First-principles data

When ordered Na0.5K0.5H (P4/mmm) is calculated with DFT-PBEsol, the modulus of rigidity (Hill average) is 14.17 GPa, the Hill Young's modulus E_H is 33.92 GPa, the single-crystal elastic constant C11 is 36.35 GPa, the single-crystal elastic constant C12 is 10.58 GPa, the single-crystal elastic constant C13 is 8.69 GPa and the single-crystal elastic constant C33 is 39.39 GPa.

We ran MACE-MPA-0 (machine-learned potential) on HfSnSe2S2 (P1) and found that its modulus of rigidity (Hill average) is 18.22 GPa, its Hill Young's modulus E_H is 48.65 GPa, its maximum phonon frequency at Γ (simulation cell) is 305.1 1/cm, its energy of mixing ΔE_mix (reference states: HfSnS4 and HfSnSe4, both in space group Pc) is 0.751 meV atom⁻¹, its Poisson's ratio ν_H in the Hill approximation is 0.335 and its longitudinal wave speed c_L in a polycrystal is 3.390 km s⁻¹.

When GaAlIn4P6 (P1) is calculated with PET-OMAD-S (machine-learned potential), the modulus of rigidity (Hill average) is 33.12 GPa, the Hill Young's modulus E_H is 85.77 GPa, the maximum phonon frequency at Γ (simulation cell) is 412.7 1/cm, the energy of mixing ΔE_mix (reference states: In2GaP3 and In2AlP3, both in space group Cm) is 0.453 meV atom⁻¹, the Poisson's ratio ν_H in the Hill approximation is 0.295 and the hardness (Vickers, empirical estimate) is 5.002 GPa.

When WNbSi4 (C2/m) is calculated with PET-MAD-S 1.6 (machine-learned potential), the modulus of rigidity (Hill average) is 159.1 GPa, the Hill Young's modulus E_H is 366.4 GPa, the Poisson's ratio ν_H in the Hill approximation is 0.152, the longitudinal wave speed c_L in a polycrystal is 7.070 km s⁻¹, the polycrystalline shear wave velocity is 4.531 km s⁻¹ and the elastic-constant Debye temperature T_D is 616.4 K.

When CuAu-ordered Al0.5Ga0.5As is calculated with GFN1-xTB (tight binding), the modulus of rigidity (Hill average) is 28.65 GPa, the Hill Young's modulus E_H is 74.56 GPa, the energy of mixing ΔE_mix (reference states: GaAs and AlAs, both in space group F-43m) is -30.06 meV atom⁻¹, the Poisson's ratio ν_H in the Hill approximation is 0.301, the longitudinal wave speed c_L in a polycrystal is 4.736 km s⁻¹ and the polycrystalline shear wave velocity is 2.525 km s⁻¹.

When BiAsSb6Se12 (Pm) is calculated with MACE-MPA-0+D3(BJ) (machine-learned potential), the modulus of rigidity (Hill average) is 16.37 GPa, the Hill Young's modulus E_H is 42.65 GPa, the maximum phonon frequency at Γ (simulation cell) is 213.1 1/cm and the energy of mixing ΔE_mix (reference states: BiSb3Se6 and AsSb3Se6, both in space group R3m) is -0.201 meV atom⁻¹.

We ran PET-OMat-S (machine-learned potential) on ordered Li9Si2.5Ge1.5 (P3m1) and found that its modulus of rigidity (Hill average) is 28.08 GPa, its Hill Young's modulus E_H is 67.36 GPa, its maximum phonon frequency at Γ (simulation cell) is 447.6 1/cm, its energy of mixing ΔE_mix (reference states: Li9Ge4 and Li9Si4, both in space group P63/mmc) is 1.733 meV atom⁻¹, its Poisson's ratio ν_H in the Hill approximation is 0.200 and its longitudinal wave speed c_L in a polycrystal is 6.059 km s⁻¹.

We ran PET-OMat-S (machine-learned potential) on ordered InSe0.5S0.5 (Pmn21) (remark: doubtful: it relaxed to a cell whose proportions differ from the given one's by over 8%) and found that its modulus of rigidity (Hill average) is 13.43 GPa, its Hill Young's modulus E_H is 32.35 GPa, its Poisson's ratio ν_H in the Hill approximation is 0.205, its longitudinal wave speed c_L in a polycrystal is 2.670 km s⁻¹, its polycrystalline shear wave velocity is 1.627 km s⁻¹ and its elastic-constant Debye temperature T_D is 176.4 K.

We ran DFT-r2SCAN on PtLiNaH4 (I-4m2) and found that its modulus of rigidity (Hill average) is 13.79 GPa, its Hill Young's modulus E_H is 35.85 GPa, its maximum phonon frequency at Γ (simulation cell) is 2122 1/cm, its energy of mixing ΔE_mix (reference states: Na2PtH4 and Li2PtH4, both in space group I4/mmm) is 21.29 meV atom⁻¹, its Poisson's ratio ν_H in the Hill approximation is 0.300 and its longitudinal wave speed c_L in a polycrystal is 3.165 km s⁻¹.

When Ag4Li4SO3 (Imm2) is calculated with SevenNet-0 (machine-learned potential), the modulus of rigidity (Hill average) is 10.41 GPa, the Hill Young's modulus E_H is 29.16 GPa, the maximum phonon frequency at Γ (simulation cell) is 555.4 1/cm, the energy of mixing ΔE_mix (reference states: LiAgO and LiAgS, both in space group I4/mmm) is 52.18 meV atom⁻¹, the Poisson's ratio ν_H in the Hill approximation is 0.400 and the longitudinal wave speed c_L in a polycrystal is 3.684 km s⁻¹.

We ran DFT-PBEsol on YLu3O6 (Pm) and found that its modulus of rigidity (Hill average) is 48.09 GPa, its Hill Young's modulus E_H is 131.1 GPa, its Poisson's ratio ν_H in the Hill approximation is 0.363, its longitudinal wave speed c_L in a polycrystal is 4.905 km s⁻¹, its polycrystalline shear wave velocity is 2.275 km s⁻¹ and its elastic-constant Debye temperature T_D is 327.1 K.

We ran PET-OMat-S (machine-learned potential) on L12 TiNi3 (Pm-3m) and found that its modulus of rigidity (Hill average) is 92.43 GPa, its Hill Young's modulus E_H is 239.2 GPa, its maximum phonon frequency at Γ (simulation cell) is 270.8 1/cm, its mixing energy relative to Ti and Ni in the Fm-3m structure is -478.4 meV atom⁻¹, its Poisson's ratio ν_H in the Hill approximation is 0.294 and its longitudinal wave speed c_L in a polycrystal is 6.307 km s⁻¹.

We ran DFT-PBE on FeLiF4 (Cmmm) (remark: not the ground state) and found that its modulus of rigidity (Hill average) is 29.67 GPa, its Hill Young's modulus E_H is 74.99 GPa, its highest spin moment of any atom is 4.165 μB, its Poisson's ratio ν_H in the Hill approximation is 0.264, its longitudinal wave speed c_L in a polycrystal is 5.247 km s⁻¹ and its polycrystalline shear wave velocity is 2.971 km s⁻¹.

We ran PET-OMAD-S+D3(BJ) (machine-learned potential) on Hf3SSe5 (Cm) and found that its modulus of rigidity (Hill average) is 32.61 GPa, its Hill Young's modulus E_H is 78.24 GPa and its Poisson's ratio ν_H in the Hill approximation is 0.200.

When In3Al5P2As2Sb4 (Cm) is calculated with PET-OMat-S+D3(BJ) (machine-learned potential), the modulus of rigidity (Hill average) is 27.93 GPa, the Hill Young's modulus E_H is 72.20 GPa, the maximum phonon frequency at Γ (simulation cell) is 379.7 1/cm and the energy of mixing ΔE_mix (reference states: In4PAsSb2 and Al4PAsSb2, both in space group Pm) is 23.11 meV atom⁻¹.

We ran PET-OMat-S (machine-learned potential) on ZnCd3Te4 (P-43m) and found that its modulus of rigidity (Hill average) is 15.04 GPa, its Hill Young's modulus E_H is 39.65 GPa, its energy of mixing ΔE_mix (reference states: CdTe and ZnTe, both in space group F-43m) is 5.978 meV atom⁻¹, its Poisson's ratio ν_H in the Hill approximation is 0.318, its longitudinal wave speed c_L in a polycrystal is 3.206 km s⁻¹ and its polycrystalline shear wave velocity is 1.656 km s⁻¹.